Calculated properties

crystal  case  functional  remark  result
amorphous indium zinc oxide with an atomic In:Zn ratio of 1:3  In atom (with a share of the trapped electrons; neighbours O at 2.19, 2.22, 2.29 and 2.38 Å; nearest metal Zn at 2.82 Å; 2.88 Å from the defect) at interstitial H (charge -1; as a hydroxyl; nearest metals Zn at 2.4 Å, Zn at 2.7 Å, Zn at 2.7 Å, In at 2.8 Å and In at 2.9 Å)  HSE06 on r2SCAN geometries  such values missed their lab check, which had only other elements; a learned potential made the glass; it may ionize in a larger cell; metals trap two of the electrons, and in HSE06 such forms are almost never as stable as charge +1; includes a lasting rearrangement of the glass; the sign means little, as η is near 1  quadrupole coupling C_Q of ¹¹⁵In 137 MHz; field-gradient asymmetry η 0.84
amorphous indium zinc oxide with an atomic In:Zn ratio of 5:1  In atom (bonded to 4 O at 2.01 to 2.15 Å), sample 3, generated by quenching, no defect introduced  r2SCAN with semicore states  such values missed their lab check, which had only other elements; a learned potential made the glass  quadrupole coupling C_Q of ¹¹⁵In -407 MHz